Simulation summary

- Rb₄SSe [P4/mmm], (1 0 1) surface, 18.0 Å film: r2SCAN ionisation energy 3.08 eV
- Y3ZrRh4 [P4/mmm]: r2SCAN density of states within about 0.4 eV of the Fermi energy 0.551 states/eV per atom
- CrY₃BeS₇ [P6₃], neutral S interstitial, 24-atom cell, from the pure elements: PBEsol (remark: not the ground state) formation enthalpy 1.46 eV
- SnS (tin(II) sulfide) [P2₁2₁2₁], (0 0 1) surface, 8.3 Å film: PBEsol (remark: doubtful: the cells may differ in a second way, such as a distortion that only some of them made, so their differences needn't come from the stated change) ionisation energy 4.99 eV [experiment: SnS (Pnma): ionisation energy 4.71 eV (single crystal, 300 K, XPS)]